DFT results

Formula & Symmetry & Functional & Remark & Theoretical E_g [eV] \\
\hline
MgZr4Rh5 & P4/mmm & r2SCAN meta-GGA & - & 0.0 \\
Bi2O(SeO4)2 & P-1 & HSE06 hybrid DFT & - & 4.5 \\
Mg3Ni9GeC2 & P-3m1 & HSE06 hybrid DFT & - & 0.0 \\
Y4In3Al intermetallic & P4/mmm & r2SCAN meta-GGA & - & 0.0 \\
MgMnV(PO4)2F2 & P-1 & HSE06 hybrid DFT & - & 1.5 \\
thallium copper manganese telluride (Tl2Cu2MnTe4) & C2/m & HSE06 hybrid DFT & - & 0.0 \\
Ca2Pd2Cu intermetallic & Immm & r2SCAN meta-GGA & - & 0.0 \\
rubidium neptunium oxide (Rb5NpO5) & C2/m & HSE06 hybrid DFT & - & 0.1 \\
lanthanum copper iron oxide (LaCu3Fe4O12) & Im-3 & HSE06 hybrid DFT & - & 2.1 \\
RbNa2CrO4 & I-42m & r2SCAN+U & - & 0.7 \\
sodium gold fluoride (Na6AuF12) & P-1 & HSE06 hybrid DFT & - & 2.4 \\
hafnium titanium carbide (HfTi2C3) & Immm & HSE06 hybrid DFT & - & 0.0 \\
Ti2Co2BiSb & Pm & r2SCAN meta-GGA & - & 1.1 \\
KGd(CO3)2 & C2/c & HSE06 hybrid DFT & - & 6.2 \\
barium neodymium iron oxide (BaNdFe2O5) & Pmma & HSE06 hybrid DFT & 4f levels left out & 1.8 \\
InSeS & P21/c & HSE06 hybrid DFT & - & 2.1 \\
Zr3Fe2Pd2As4 & Pm & HSE06 hybrid DFT & - & 0.0 \\
lucabindiite (KAs4O6Cl) & - & HSE06 hybrid DFT & - & 4.7 \\
CuSi & Pnma & r2SCAN meta-GGA & - & 0.0 \\
C6H6ClN5 & P21 & HSE06 hybrid DFT & - & 3.9 \\
SrSbAs & P21/m & r2SCAN+rVV10 & - & 0.0 \\
sodium magnesium gallium fluoride (NaMgGaF6) & P-31c & HSE06 hybrid DFT & - & 8.8 \\
La3LuBeS7 & P63 & HSE06 hybrid DFT & - & 2.3 \\
Na2HBO2 & Cmcm & HSE06 hybrid DFT & - & 6.2 \\